Relaxed structures from a DFT study of Be on Al's site at the As core of the 30° Shockley partial in AlAs (F-43m)

They can include metastable forms and reference structures, such as a clean host or a free molecule. Learned potentials proposed many of the starting structures, and made any amorphous part.

The defect in the dipole's cell (Al287As288Be, charge -3), relaxed in r2SCAN:
576
Lattice="21.4726 -19.6914 0.9582 20.3661 19.6914 -0.876 0 0 16.0645" pbc="T T T"
As 12.511 9.407 -0.383
Al 14.846 10.22 -0.258
Al 28.776 10.26 -0.308
As 17.214 6.133 -0.213
As 24.19 6.136 -0.177
Al 19.537 6.949 -0.177
Al 26.501 6.958 -0.23
As 19.517 9.408 -0.187
As 26.472 9.409 -0.23
Al 21.839 10.23 -0.18
As 14.874 12.687 -0.229
Al 17.208 13.505 -0.151
Al 24.167 13.515 -0.171
Al 24.257 3.681 -0.123
As 21.845 12.687 -0.14
As 17.267 15.965 -0.059
As 24.207 15.967 -0.09
Al 19.601 16.8 -0.034
Al 12.948 -2.936 0.243
Al 26.903 -2.863 0.219
As 29.341 -6.954 0.38
As 10.7 -3.862 0.36
As 31.691 -3.598 0.368
Al 10.749 -6.251 0.458
Al 31.67 -6.085 0.47
As 8.41 -7.003 0.601
Al 6.173 -2.903 0.69
Al 34.048 -2.82 0.828
As 6.181 -0.433 0.926
Al 3.942 0.422 0.984
As 41.229 -0.426 1.075
Al 38.949 0.412 1.135
As 34.211 -0.375 1.23
As 4.238 2.877 1.219
Al 6.621 3.633 1.297
As 6.66 6.115 1.382
Al 34.543 3.754 1.485
As 34.584 6.201 1.526
Al 9.005 6.912 1.544
As 11.438 2.793 1.649
As 32.234 3.023 1.638
Al 11.345 10.256 1.602
As 9.595 -0.651 1.728
As 13.705 6.126 1.698
Al 29.955 7.017 1.66
As 29.941 9.455 1.68
Al 13.753 3.655 1.767
Al 27.722 3.688 1.828
As 20.71 6.135 1.838
As 27.663 6.146 1.772
Al 16.032 6.945 1.782
Al 23.027 6.955 1.831
As 16.022 9.409 1.762
As 22.999 9.41 1.824
Al 18.35 10.226 1.819
Al 25.316 10.234 1.786
As 25.313 12.684 1.822
As 30.078 -0.428 1.916
As 18.461 2.86 1.878
As 25.419 2.861 1.892
Al 20.773 3.677 1.894
As 18.366 12.687 1.858
Al 20.693 13.51 1.876
Al 23.069 16.803 1.935
As 16.333 -0.423 2.043
As 23.256 -0.421 2.04
Al 11.787 0.351 1.979
Al 18.617 0.404 2.024
Al 25.559 0.404 2.003
As 20.741 15.968 1.962
As 18.746 -16.815 2.213
Al 21.065 -15.986 2.178
Al 21.136 -6.149 2.249
As 21.079 -3.691 2.179
Al 16.426 -2.88 2.183
Al 23.393 -2.876 2.18
As 21.138 -13.523 2.25
Al 16.526 -12.686 2.313
Al 23.466 -12.706 2.261
As 16.53 -10.233 2.339
As 23.489 -10.244 2.283
Al 18.843 -9.419 2.288
Al 25.82 -9.437 2.329
As 18.822 -6.963 2.27
As 25.811 -6.972 2.295
Al 14.183 -6.165 2.333
As 14.139 -3.717 2.257
As 28.096 -3.69 2.268
Al 30.419 -2.831 2.304
Al 32.21 0.671 2.304
Al 28.139 -6.15 2.363
Al 9.611 -3.039 2.377
As 30.496 -10.29 2.461
Al 11.903 -9.459 2.453
As 11.898 -7.032 2.463
As 32.839 -6.951 2.51
Al 7.262 -6.177 2.623
Al 35.183 -6.163 2.727
As 7.271 -3.737 2.694
As 35.238 -3.7 2.818
Al 37.595 -2.888 2.917
Al 7.564 0.313 2.877
As 2.783 -0.423 2.964
Al 0.517 0.419 3.028
As 37.808 -0.433 3.13
Al 35.511 0.372 3.227
As 7.835 2.776 3.293
As 35.659 2.855 3.452
Al 10.2 3.564 3.605
As 10.183 6.064 3.578
Al 33.429 7.021 3.553
As 12.514 9.413 3.634
Al 31.142 3.835 3.679
As 31.102 6.267 3.669
Al 12.508 6.93 3.683
Al 28.783 10.263 3.704
As 14.958 2.856 3.814
As 28.887 2.865 3.825
As 17.217 6.137 3.805
As 24.192 6.139 3.838
Al 19.539 6.951 3.84
Al 26.503 6.968 3.784
As 19.52 9.41 3.829
As 26.475 9.42 3.785
Al 14.848 10.23 3.76
Al 21.842 10.232 3.837
As 14.872 12.699 3.79
Al 24.172 13.517 3.844
As 21.944 2.858 3.915
Al 17.273 3.675 3.868
Al 24.251 3.681 3.892
As 21.851 12.689 3.874
Al 17.208 13.51 3.87
As 24.21 15.972 3.919
As 26.691 -0.42 4.043
Al 15.14 0.397 4.021
Al 22.075 0.402 4.032
Al 28.993 0.387 3.961
As 17.265 15.971 3.967
Al 19.604 16.804 3.988
As 12.866 -0.437 4.069
As 19.775 -0.416 4.053
As 22.213 -16.81 4.175
Al 17.596 -15.994 4.238
Al 24.556 -15.989 4.187
As 17.59 -3.688 4.208
As 24.575 -3.697 4.21
Al 19.895 -2.872 4.174
Al 26.896 -2.868 4.244
As 17.667 -13.529 4.306
As 24.626 -13.523 4.267
Al 19.983 -12.706 4.268
Al 26.972 -12.732 4.336
As 26.998 -10.257 4.347
As 20.002 -10.245 4.293
Al 22.322 -9.428 4.289
As 15.344 -6.962 4.346
As 22.308 -6.968 4.265
Al 24.631 -6.155 4.289
Al 17.649 -6.143 4.277
Al 12.969 -2.895 4.256
Al 15.367 -9.412 4.357
Al 29.334 -9.436 4.447
As 29.345 -6.953 4.394
As 10.705 -3.767 4.444
As 31.704 -3.591 4.38
As 13.058 -10.227 4.462
Al 10.735 -6.194 4.465
Al 31.675 -6.083 4.484
As 8.412 -6.99 4.615
Al 6.164 -2.869 4.734
Al 34.083 -2.853 4.832
As 6.25 -0.408 4.861
Al 32.279 0.673 4.893
Al 3.986 0.416 4.951
As 41.217 -0.422 5.117
Al 38.922 0.409 5.179
As 4.253 2.874 5.222
As 34.412 -0.445 5.268
Al 6.638 3.625 5.293
As 6.666 6.111 5.384
Al 34.564 3.762 5.482
As 34.592 6.209 5.536
Al 9.008 6.915 5.556
Al 11.346 10.258 5.619
As 11.434 2.805 5.678
As 32.276 3.003 5.658
As 13.706 6.131 5.717
Al 29.951 7.04 5.694
As 29.937 9.479 5.708
As 9.461 -0.555 5.754
Al 13.745 3.661 5.791
Al 27.713 3.698 5.817
As 27.661 6.158 5.786
Al 16.033 6.948 5.799
Al 23.028 6.955 5.847
As 16.026 9.413 5.777
As 23.001 9.412 5.841
Al 18.354 10.228 5.835
Al 25.318 10.238 5.804
As 25.313 12.688 5.84
As 18.457 2.862 5.899
As 25.413 2.864 5.904
Al 20.771 3.676 5.914
As 20.711 6.135 5.856
As 18.376 12.689 5.872
Al 20.704 13.514 5.893
As 30.274 -0.362 5.96
Al 18.587 0.404 6.043
Al 25.526 0.406 6.029
As 20.76 15.973 5.977
Al 23.092 16.81 5.954
As 16.286 -0.412 6.07
As 23.233 -0.423 6.057
Al 11.638 0.35 6.053
As 18.742 -16.818 6.231
Al 21.065 -15.99 6.194
As 21.071 -3.692 6.195
Al 16.408 -2.868 6.208
Al 23.385 -2.877 6.197
As 21.14 -13.526 6.267
Al 16.532 -12.68 6.327
Al 23.468 -12.708 6.277
As 23.494 -10.243 6.299
Al 18.843 -9.416 6.304
Al 25.825 -9.431 6.341
As 18.82 -6.961 6.285
As 25.822 -6.964 6.309
Al 21.133 -6.148 6.265
As 14.112 -3.687 6.293
As 28.123 -3.669 6.28
Al 30.45 -2.794 6.317
As 16.531 -10.228 6.354
Al 14.168 -6.138 6.355
Al 28.152 -6.136 6.378
As 30.497 -10.288 6.476
Al 11.887 -9.401 6.479
As 11.862 -6.954 6.498
As 32.838 -6.949 6.527
Al 9.552 -2.854 6.452
Al 7.26 -6.169 6.642
As 7.268 -3.733 6.711
Al 35.181 -6.161 6.754
As 35.229 -3.698 6.859
Al 37.584 -2.881 6.944
Al 7.551 0.368 6.879
As 2.867 -0.416 6.975
Al 0.579 0.414 7.039
As 37.76 -0.421 7.182
Al 35.463 0.435 7.309
As 7.811 2.821 7.321
As 35.66 2.894 7.476
Al 10.184 3.581 7.62
As 10.18 6.077 7.598
Al 33.425 7.019 7.56
Al 31.119 3.771 7.669
As 31.111 6.22 7.673
Al 12.507 6.932 7.703
As 12.515 9.415 7.652
Al 28.78 10.287 7.728
As 14.946 2.857 7.836
As 28.853 2.889 7.83
As 17.214 6.136 7.822
Al 26.504 6.97 7.804
As 19.521 9.412 7.846
As 26.477 9.426 7.804
Al 14.851 10.227 7.776
As 14.88 12.692 7.804
Al 29.024 0.439 7.911
As 21.948 2.86 7.933
Al 17.265 3.673 7.889
Al 24.256 3.684 7.91
As 24.192 6.142 7.857
Al 19.537 6.952 7.858
Al 21.844 10.236 7.855
As 21.856 12.694 7.893
Al 17.216 13.509 7.883
Al 24.181 13.524 7.868
As 24.225 15.981 7.946
As 26.725 -0.411 8.027
Al 22.068 0.402 8.05
As 17.281 15.968 7.975
Al 19.621 16.802 8.002
As 12.786 -0.421 8.128
As 19.768 -0.417 8.061
Al 15.081 0.398 8.063
As 22.227 -16.812 8.186
Al 24.568 -15.995 8.194
As 17.581 -3.689 8.223
As 24.583 -3.692 8.22
Al 19.888 -2.873 8.189
Al 17.606 -15.987 8.259
As 17.672 -13.524 8.321
As 24.633 -13.528 8.28
Al 19.988 -12.704 8.284
Al 26.975 -12.729 8.339
As 20.006 -10.243 8.306
Al 22.326 -9.427 8.303
As 22.312 -6.966 8.278
Al 24.635 -6.153 8.302
Al 17.644 -6.143 8.29
Al 12.929 -2.872 8.305
Al 26.905 -2.862 8.25
As 26.999 -10.255 8.357
Al 15.362 -9.41 8.368
As 15.336 -6.96 8.355
As 29.343 -6.955 8.411
As 31.692 -3.599 8.4
As 13.05 -10.222 8.466
Al 29.334 -9.436 8.461
Al 10.697 -6.092 8.517
Al 31.672 -6.086 8.503
As 10.627 -3.637 8.538
As 8.402 -6.965 8.642
Al 6.19 -2.879 8.77
Al 34.048 -2.821 8.861
As 6.361 -0.419 8.898
Al 4.07 0.41 8.986
As 41.259 -0.425 9.114
Al 38.97 0.41 9.172
As 4.255 2.875 9.24
As 34.207 -0.376 9.263
Al 6.616 3.672 9.308
As 6.66 6.145 9.401
Al 34.543 3.754 9.511
As 34.586 6.201 9.545
Al 9.008 6.924 9.576
Al 11.348 10.26 9.637
As 11.403 2.792 9.694
As 32.235 3.024 9.668
As 13.698 6.12 9.737
Al 29.956 7.033 9.692
As 29.939 9.474 9.714
Al 13.725 3.644 9.812
As 27.666 6.154 9.804
Al 16.026 6.942 9.817
As 16.023 9.409 9.796
Al 25.319 10.243 9.823
As 30.077 -0.429 9.946
As 18.455 2.86 9.915
As 25.421 2.864 9.922
Al 20.769 3.677 9.929
Al 27.723 3.694 9.859
As 20.71 6.136 9.872
Al 23.026 6.958 9.864
As 23.002 9.414 9.858
Al 18.352 10.228 9.852
As 18.374 12.69 9.891
As 25.318 12.694 9.864
Al 20.703 13.516 9.911
Al 25.559 0.406 10.03
As 20.765 15.975 9.999
Al 23.102 16.811 9.984
As 16.294 -0.419 10.072
As 23.257 -0.421 10.061
Al 18.588 0.402 10.05
As 18.757 -16.817 10.244
Al 21.078 -15.991 10.208
As 21.079 -3.692 10.203
Al 16.395 -2.874 10.224
Al 23.393 -2.876 10.208
Al 11.594 0.345 10.162
As 21.145 -13.528 10.282
Al 16.528 -12.685 10.34
Al 23.472 -12.71 10.29
As 23.493 -10.247 10.314
Al 18.844 -9.419 10.316
As 18.823 -6.963 10.293
As 25.813 -6.974 10.325
Al 21.136 -6.149 10.277
As 14.098 -3.694 10.315
As 28.097 -3.691 10.299
Al 30.419 -2.831 10.335
Al 32.208 0.672 10.334
As 16.532 -10.232 10.362
Al 25.823 -9.438 10.357
Al 28.141 -6.151 10.394
Al 14.162 -6.14 10.367
As 30.498 -10.281 10.494
Al 11.883 -9.391 10.483
As 11.853 -6.943 10.504
As 32.841 -6.947 10.543
Al 7.267 -6.157 10.684
Al 9.588 -2.862 10.709
Al 35.186 -6.161 10.76
As 7.28 -3.72 10.761
As 35.242 -3.698 10.85
Al 37.599 -2.888 10.948
As 2.878 -0.413 10.986
Al 7.491 0.395 10.97
Al 0.582 0.412 11.053
As 37.81 -0.432 11.156
As 9.653 -0.512 11.273
Al 35.512 0.373 11.254
As 7.768 2.853 11.329
As 35.662 2.855 11.478
Al 10.154 3.563 11.637
As 10.172 6.066 11.616
Al 33.429 7.018 11.566
Al 31.142 3.835 11.707
As 31.101 6.266 11.695
Al 12.499 6.923 11.72
As 12.512 9.409 11.669
Al 28.784 10.273 11.743
As 17.212 6.132 11.838
Al 26.504 6.971 11.817
As 26.476 9.422 11.819
Al 14.845 10.227 11.793
As 14.872 12.697 11.822
As 14.947 2.838 11.85
As 21.947 2.858 11.945
As 28.887 2.864 11.855
Al 17.261 3.67 11.904
Al 24.253 3.682 11.923
As 24.193 6.14 11.87
Al 19.535 6.949 11.874
As 19.519 9.409 11.862
Al 21.842 10.233 11.871
As 21.853 12.691 11.91
Al 17.208 13.51 11.901
Al 24.176 13.523 11.89
Al 28.992 0.386 11.991
As 17.266 15.971 11.997
As 24.233 15.978 11.975
Al 19.606 16.804 12.017
As 19.786 -0.418 12.062
As 26.69 -0.421 12.071
Al 15.151 0.379 12.096
Al 22.083 0.401 12.053
As 22.227 -16.814 12.207
Al 24.567 -15.996 12.215
As 17.597 -3.694 12.224
As 24.576 -3.699 12.238
Al 19.898 -2.874 12.197
As 12.887 -0.453 12.165
Al 17.6 -15.995 12.266
As 17.669 -13.53 12.333
As 24.632 -13.528 12.298
Al 19.986 -12.708 12.296
As 20.003 -10.246 12.321
Al 22.324 -9.429 12.318
As 22.308 -6.969 12.294
Al 24.632 -6.158 12.319
Al 17.65 -6.148 12.299
Al 12.908 -2.912 12.347
Al 26.896 -2.869 12.273
Al 26.972 -12.723 12.365
As 26.998 -10.25 12.379
Al 15.369 -9.416 12.377
As 15.346 -6.969 12.358
As 29.345 -6.95 12.427
As 31.704 -3.59 12.412
As 13.06 -10.234 12.457
Al 29.334 -9.432 12.48
Al 31.675 -6.081 12.517
Al 10.725 -6.131 12.565
As 8.415 -6.985 12.666
As 10.641 -3.72 12.727
Al 6.208 -2.889 12.833
Al 34.083 -2.851 12.862
Al 32.276 0.673 12.922
As 6.281 -0.416 12.956
Al 4.015 0.414 13.034
As 41.228 -0.42 13.124
Al 38.93 0.41 13.198
As 34.41 -0.442 13.296
As 4.242 2.878 13.268
Al 6.606 3.667 13.338
As 6.656 6.14 13.428
Al 34.565 3.759 13.507
As 34.591 6.205 13.554
Al 9.004 6.92 13.592
As 11.375 2.734 13.702
As 32.276 3.003 13.687
As 13.686 6.092 13.749
Al 29.95 7.027 13.724
As 29.939 9.461 13.736
Al 11.345 10.259 13.651
Al 13.708 3.607 13.821
Al 27.713 3.692 13.848
As 27.659 6.15 13.817
Al 16.016 6.928 13.83
As 16.016 9.397 13.809
Al 25.319 10.239 13.838
As 18.467 2.861 13.926
As 25.412 2.861 13.935
Al 20.777 3.678 13.944
As 20.713 6.136 13.887
Al 23.029 6.956 13.879
As 23.002 9.412 13.874
Al 18.345 10.219 13.867
As 18.367 12.681 13.904
As 25.32 12.688 13.879
Al 20.694 13.508 13.925
As 30.271 -0.362 13.991
As 20.745 15.967 14.01
Al 23.075 16.803 13.991
As 16.37 -0.43 14.088
As 23.234 -0.425 14.084
Al 11.527 0.261 14.118
Al 18.642 0.405 14.068
Al 25.527 0.404 14.058
Al 21.068 -15.99 14.224
As 21.075 -3.693 14.22
Al 16.434 -2.887 14.234
Al 23.388 -2.879 14.225
As 18.744 -16.817 14.261
As 21.141 -13.526 14.298
Al 23.469 -12.708 14.307
As 23.493 -10.243 14.331
Al 18.844 -9.419 14.332
As 18.821 -6.964 14.31
As 25.82 -6.965 14.343
Al 21.134 -6.15 14.294
As 14.154 -3.726 14.313
As 28.121 -3.669 14.312
Al 30.449 -2.794 14.348
Al 16.532 -12.683 14.354
As 16.532 -10.232 14.378
Al 25.825 -9.433 14.377
Al 14.184 -6.17 14.382
Al 28.15 -6.136 14.411
As 30.496 -10.284 14.512
Al 11.905 -9.464 14.493
As 11.903 -7.045 14.501
As 32.836 -6.948 14.559
Al 7.263 -6.14 14.687
Be 9.557 -3.038 14.695
Al 35.18 -6.161 14.785
As 7.388 -3.718 14.773
As 35.226 -3.698 14.89
Al 37.58 -2.88 14.972
As 2.821 -0.42 15.007
Al 7.399 0.368 15.028
Al 0.547 0.417 15.064
As 9.521 -0.784 15.207
As 37.758 -0.419 15.202
Al 35.461 0.438 15.335
As 7.783 2.818 15.349
As 35.657 2.898 15.507
Al 10.17 3.559 15.646
As 10.173 6.06 15.629
Al 33.432 6.991 15.59
Al 31.118 3.763 15.701
As 31.111 6.21 15.704
Al 12.501 6.921 15.73
Al 29.022 0.435 15.944
As 14.958 2.841 15.857
As 28.851 2.884 15.863
Al 17.271 3.672 15.913
As 21.951 2.858 15.964
As 12.945 -0.474 16.071
As 19.792 -0.419 16.099
As 26.722 -0.412 16.061
Al 15.19 0.384 16.064
Al 22.084 0.401 16.085
As 22.216 -16.811 16.224
Al 24.556 -15.989 16.237
Al 19.905 -2.876 16.221
Al 17.603 -15.985 16.289
As 24.626 -13.524 16.316
Al 19.985 -12.703 16.314
As 20.002 -10.241 16.339
Al 22.323 -9.426 16.335
As 22.309 -6.965 16.311
Al 17.655 -6.152 16.322
Al 24.633 -6.152 16.335
As 17.606 -3.699 16.251
As 24.58 -3.692 16.254
As 17.667 -13.522 16.353
Al 26.97 -12.73 16.39
As 26.996 -10.255 16.399
Al 15.369 -9.428 16.4
As 15.353 -6.979 16.386
As 13.064 -10.261 16.492
Al 29.331 -9.435 16.496
